{"formula": "reactant complex (RC) of the oxidative addition Mo(CO)₅(g) + H₂S(g) → MoH(SH)(CO)₅(g)", "case": "singlet", "xc": "ωB97M-V//ωB97X-D3(BJ)", "remark": "not checked against measurements", "ΔH(298 K) relative to separated reactants [kJ/mol]": -94.3}
{"formula": "intermediate in the gas-phase ligand-exchange reaction Ga(C₂H₅)₃ + Ga(CH₃)₃ → Ga(C₂H₅)₂(CH₃) + Ga(C₂H₅)(CH₃)₂", "case": "singlet, with both the old and the new bonds, off the path", "xc": "PBE0-D3(BJ)//ωB97X-D3(BJ)", "remark": "not checked against measurements", "ΔH(298 K) relative to separated reactants [kJ/mol]": -26.5}
{"formula": "gas-phase complex formed between GaF₃ and (CH₃)₂NNH₂ before protolysis releases HF and leaves Ga(CH₃N(CH₃)NH)F₂", "case": "singlet", "xc": "PBE0-D3(BJ)//ωB97X-D3(BJ)", "remark": "not checked against measurements", "ΔH(298 K) relative to separated reactants [kJ/mol]": -173.7}
{"formula": "reactant complex of the gas-phase ligand exchange Cu(iPr-amd) + TiCl4 → CuCl + Ti(iPr-amd)Cl3", "case": "singlet; iPr-amd: N,N'-diisopropylacetamidinate", "xc": "r2SCAN-D4//ωB97X-D3(BJ)", "remark": "not checked against measurements", "ΔH(298 K) relative to separated reactants [kJ/mol]": -148.8}
{"formula": "intermediate complex in the gas-phase protolytic reaction between Ta(OH)₂I₃ and H₂O forming Ta(OH)₃I₂ and HI", "case": "singlet, whose only reacting bonds are the old H-O and the new Ta-O", "xc": "PW6B95-D3(BJ)//ωB97X-D3(BJ)", "remark": "not checked against measurements", "ΔH(298 K) relative to separated reactants [kJ/mol]": -11.4}
{"formula": "product complex of the gas-phase ligand exchange Hf(N(CH3)2)4 + AlI3 → Hf(N(CH3)2)3I + Al(N(CH3)2)I2", "case": "singlet", "xc": "r2SCAN-D4//ωB97X-D3(BJ)", "remark": "not checked against measurements", "ΔH(298 K) relative to separated reactants [kJ/mol]": -249.9}
{"formula": "reactant complex of the gas-phase ligand exchange Nb(N(CH3)2)5 + AlH(CH3)2 → NbH(N(CH3)2)4 + Al(N(CH3)2)(CH3)2", "case": "singlet", "xc": "r2SCAN-D4//ωB97X-D3(BJ)", "remark": "not checked against measurements", "ΔH(298 K) relative to separated reactants [kJ/mol]": -81.8}
{"formula": "reactant complex of the gas-phase ligand exchange Cu(iPr-amd) + SiH(CH3)3 → CuH + Si(CH3)3(N(C(CH3)(NCH(CH3)2))(CH(CH3)2))", "case": "singlet; iPr-amd: N,N'-diisopropylacetamidinate", "xc": "PW6B95-D3(BJ)//ωB97X-D3(BJ)", "remark": "not checked against measurements", "ΔH(298 K) relative to separated reactants [kJ/mol]": -97.9}